DFT results

compound; system; functional; mean Ga-N bond length between it and the substrate before the kick [angstrom]; interatomic distance in the Ga–Cl bond to the surface before momentum transfer [angstrom]; interatomic distance in the Cl–Ga bond to the surface before momentum transfer [angstrom]; initial Ga-Cl bond length within the group [angstrom]; total Bader charge of the group before recoil [e]; net atomic charge from Bader analysis of the Ga atom about to be kicked [e]
Cl-covered GaN(0001), θ = 0.75 per top Ga atom; recoil ejection of GaCl from the surface, GaCl with its bridging ligands kicked collectively along the outward normal, 3 Ga–N + 1 Ga–Cl + 1 Cl–Ga bonds to the surface, Ga depth 2.12 Å below the top atom, cell area 1.05 nm², 0 K; r²SCAN; 1.96; 2.67; 2.31; 2.60; 1.04; 1.63